According to r2SCAN meta-GGA, orthorhombic Ga1 Rh2 Sr2 (Immm) has an interband ε2 (3 eV) of 10 and an interband ε2 (5 eV) of 4.0.